[PBE0-D3(BJ)//ωB97X-D3(BJ)] the gas-phase ligand exchange Si(OCH3)4 + Zn(C2H5)2 → Si(CH2CH3)(OCH3)3 + Zn(C2H5)(CH3O) (remark: not checked against measurements): H(TS) − H(separated reactants) at 298 K on the singlet (S = 0) surface = 70.4 kJ mol⁻¹
[HSE06-D3(BJ) on r²SCAN+rVV10 geometries] one CH4 molecule on a suspended 1H-MoS2 monolayer with a nanopore of one ring, three Mo and three S columns missing (remark: r2SCAN+rVV10 missed its lab check on the few such cases measured; the empty sheet may be in a higher spin state; one such state, which may not be the lowest): energy with respect to the free gas in the chemisorbed configuration = -0.85 eV
[r²SCAN-D4/SMD//B3LYP-D4] Ge–O bond cleavage in Ge(OH)-OGeOH (a cluster model of GeO) by HF2⁻ in aqueous solution, 3 further explicit waters, etchant at 1 mol/L, associative path (remark: this method missed its lab check): Gibbs free energy barrier at 25 °C (largest rise from the reactants or any preceding minimum, including off-path minima) = 59.5 kJ mol⁻¹, log₁₀(k_TST/s⁻¹) per bond (25 °C, [etchant] = 1 M) = 2.4
[HSE06 on r²SCAN geometries] amorphous phase of In-Ga-Zn-O with 1:3:2 cation stoichiometry, H atom (neighbours Ga at 1.67 Å (which has 3 O), Ga at 1.85 Å (3 O); nearest O at 2.69 and 2.70 Å) at an O vacancy holding one H (charge +1; as H on metal; the missing O was bonded to 2 Ga and 1 Zn; nearest metals Ga at 1.8 Å, Ga at 1.9 Å, Zn at 2.2 Å, Ga at 2.9 Å and Zn at 3.4 Å) (remark: such values missed their lab check, which had only other elements; a learned potential made the glass): ²H C_Q = 0.077 MHz, η_Q = 0.16
[r²SCAN+rVV10] α-cristobalite SiO2(101) terminated by 4.9 non-geminal single silanol groups per nm², reaction O-SiHMe(OEt)* + O3 → O-SiH(OEt)(OOOMe)* (oxidant's insertion; following O-H* + SiHMe(OEt)2 → O-SiHMe(OEt)* + EtOH; the grafted Si is bonded to one O of the surface), 1.63 nm² cell (remark: not checked against measurements): adsorption energy prior to reaction, negative for binding = -0.30 eV, product energy referenced to the separated reactants = -2.92 eV, reaction energy for the lowest-energy site found, from separated reactants to product = -3.01 eV
[r2SCAN] alpha-BeO, Be-site B (B_Be), charge -3 (remark: such values missed their lab check): initial-state O 1s BE shift vs. pristine bulk (one atom, 4.4 Å from defect center) = -2.71 eV, initial-state O 1s BE shift vs. pristine bulk (one atom, 5.0 Å from defect center) = -2.50 eV
[r²SCAN-D4//ωB97X-D3(BJ)] the gas-phase dissociative ionization e⁻ + SbCl3(NHMe2) → SbCl2(NHMe2) + Cl⁺ + 2 e⁻ (remark: not checked against measurements): minimum energy thermochemically required for the reaction at 0 K = 16.54 eV
[ωB97X-D3(BJ)] an intermediate of the gas-phase ligand exchange Ga(C2H5)3 + Ga(CH3)3 → Ga(C2H5)2(CH3) + Ga(C2H5)(CH3)2, singlet, with both the old and the new bonds, off the path: S − ΣS(free reactants) at 298 K, 1 bar = -198.5 J/(mol K), additional inter-reactant Ga–Ga bond distance = 2.57 Å, Mayer bond order of the additional Ga–Ga bond between the two reactants = 0.23, Σq_Hirshfeld (atoms of reactant 1) = 0.00 e
[DD-PBE0 on HSE06 geometries] tetragonal rutile O2Sn, Zn–H complex (Zn_Sn–H_i), charge 0, spin 1/2, about C1 symmetry: N↑ − N↓ summed over all H atoms = 0.00 electrons, N↑ − N↓ summed over all O atoms = 1.02 electrons, N↑ − N↓ summed over all Sn atoms = -0.01 electrons, N↑ − N↓ summed over all Zn atoms = 0.00 electrons
[HSE06 on r²SCAN geometries] amorphous oxide of Ga and Zn in the atomic ratio 5:1, Zn atom (bonded to 4 O; to 5 O without the defect; 3.66 Å from the defect) at an O vacancy (charge 0; the missing O was bonded to 3 Ga; nearest metals Ga at 1.6 Å, Ga at 1.6 Å, Ga at 2.9 Å, Zn at 3.7 Å and Ga at 3.7 Å) (remark: such values missed their lab check; a learned potential made the glass; the sign means little, as η is near 1): ⁶⁷Zn NMR quadrupolar coupling parameter C_Q = -21.2 MHz
[rev-vdW-DF2//r²SCAN+rVV10] initially bare Ge(100), with buckled dimers (p(2×2)), after adsorbing 7.8 I per nm², reaction 1/2 I2(g) → I(surface), 1.28 nm² cell (remark: r2SCAN+rVV10 missed its lab check on metals; a rebuilt layer, which a real surface needn't reach): mean ΔE_rxn from zero up to this coverage = -1.16 eV, mean ΔE_rxn from 6.2 nm⁻² up to this coverage = -0.31 eV
[r2SCAN] baddeleyite-type HfO2, S–Sc complex (S_O–Sc_Hf), charge +3, on the O site with 3 Hf at 2.04 to 2.14 Å: Hf Bader charge (one atom, 3.0 Å from the defect center) = 2.62 e, Hf Bader charge (one atom, 3.1 Å from the defect center) = 2.62 e, O Bader charge (one atom, 3.1 Å from the defect center) = -1.30 e, O Bader charge (one atom, 3.2 Å from the defect center) = -1.37 e, O Bader charge (one atom, 3.4 Å from the defect center) = -1.33 e, Hf Bader charge (one atom, 3.6 Å from the defect center) = 2.65 e
[r2SCAN] W(110)/monoclinic HfO2(010)/W(110) with an excess of 5.6 O atoms nm⁻², Hf atom (bonded to 6 O at 2.06 to 2.25 Å and 1 H at 2.15 Å; bonded to the added H; 2.7 Å into the monoclinic HfO2(010) from the electrode's outer plane) at interstitial H (1.3 Å outside the electrode's outer plane) in a stack (remark: one small model of the interface): Bader partial charge q of hafnium (ground state) = 2.56 e, number of electrons gained by the core-ionized atom in bands within ~1 eV of E_F = 0.49
[optB88-vdW//rev-vdW-DF2] reaction Ru(dmpd)2(g) + H2(g) → Ru(s) + 2 Hdmpd(g), Hdmpd: 2,4-dimethyl-1,3-pentadiene, dmpd: 2,4-dimethylpentadienyl (remark: this method missed its lab check, putting depositions too far uphill): ΔE_rxn (electronic) = -1.25 eV, Gibbs reaction energy at 200 °C, all gases at 1 bar each = -1.66 eV, Gibbs reaction energy at 300 °C, all gases at 1 bar each = -1.78 eV, Gibbs reaction energy at 400 °C, all gases at 1 bar each = -1.90 eV
[B2GP-PLYP-D3(BJ)//ωB97X-D3(BJ)] gas-phase dissociative ionization e⁻ + TeMe(NEt2) → Te(NEt2)⁺ + CH3 + 2 e⁻ (remark: not checked against measurements; a ground state's spin is unsure): minimum energy thermochemically required for the reaction at 0 K = 9.20 eV
[r²SCAN+rVV10] SiH(NMe2)3 adsorbed on W(110), with half a layer of O in threefold hollows (2×1), coverage 0.88 per nm², intact (remark: not checked against measurements; at best metastable, as a reacted form is lower in r2SCAN+rVV10): adsorption energy, negative when adsorption is favourable = -1.35 eV